Computed values

When Nb(110) on MgO(001) (rock salt structure) is calculated with r2SCAN+rVV10 (remark: this method failed a lab check: a work of adhesion's change between two substrates), the work of separation W_sep is 0.830 J/m², the work of adhesion (limited to the metal's work of cohesion) is 0.829 J/m² and the contact angle is 132 °.
When P42/mnm MgF2(110) on P63/mmc LiNbO2(0001), fit 2 is calculated with r2SCAN+rVV10, the work of separation W_sep is 0.496 J/m², the d_min (film–substrate) is 1.84 angstrom and the interface dipole potential is 1.35 eV.
When rhombohedral Bi₄Se₃(0001) on an orthorhombic MoO₃(100) substrate is calculated with r2SCAN+rVV10 (remark: this method failed a lab check: work of separation), the work of separation W_sep is 0.380 J/m².
When tetragonal HfO₂(001) on a cubic GaAs(100) substrate is calculated with r2SCAN+rVV10, the work of separation W_sep is 0.512 J/m², the d_min (film–substrate) is 1.98 angstrom and the interface dipole potential is -0.424 eV.
We ran r2SCAN+rVV10 on cubic Ir(100) on an orthorhombic SrZrO₃(101) substrate, coincidence cell 2 (remark: this method failed a lab check: work of separation) and found that its work of separation W_sep is 1.90 J/m².
We ran r2SCAN+rVV10 on a film of Rh(111) on corundum-structured Al₂O₃(0001) (remark: this method failed a lab check: a work of adhesion's change between two substrates) and found that its work of separation W_sep is 1.35 J/m², its work of adhesion (limited to the metal's work of cohesion) is 1.35 J/m² and its contact angle is 120 °.
We ran r2SCAN+rVV10 on F-43m ZnS(100) on Pnma YScO3(100), fit 2 and found that its work of separation W_sep is 0.924 J/m², its d_min (film–substrate) is 1.95 angstrom and its interface dipole potential is 1.01 eV.
We ran r2SCAN+rVV10 on cubic CuI(110) on an orthorhombic AlInN₂(100) [wurtzite (11-20)] substrate and found that its work of separation W_sep is 0.849 J/m², its d_min (film–substrate) is 1.94 angstrom and its interface dipole potential is -0.115 eV.
When hexagonal Co(0001) on a tetragonal PbClF(001) substrate, coincidence cell 2 is calculated with r2SCAN+rVV10 (remark: this method failed a lab check: work of separation), the work of separation W_sep is 0.568 J/m².
We ran r2SCAN+rVV10 on cubic TiN(100) on a cubic NaI(100) substrate (remark: this method failed a lab check: work of separation) and found that its work of separation W_sep is 0.353 J/m².
We ran r2SCAN+rVV10 on Pm-3m PdCu3(110) on F-43m AgI(110) (remark: this method failed a lab check: work of separation) and found that its work of separation W_sep is 1.52 J/m².
We ran r2SCAN+rVV10 on cubic Ar(110) on a SiC(110) [F4̄3m] substrate and found that its work of separation W_sep is 0.114 J/m², its d_min (film–substrate) is 3.18 angstrom and its interface dipole potential is -0.336 eV.